## TS1 for aqueous HF cleavage of the Mo-N bond in MoO2(OH)-NHMoO2OH, a cluster for the oxidised Mo nitride surface, 3 further explicit waters, etchant at 1 mol/L, a path on which the metal first binds the new group; at this point: Mo-F forms and H transfer
ωB97M-V/SMD//B3LYP-D4 results
Mo-N Wiberg bond order (bond to the leaving group): 0.54
intrinsic atomic orbital charge on the central Mo: 1.83 e
intrinsic atomic orbital charge on the leaving N: -0.95 e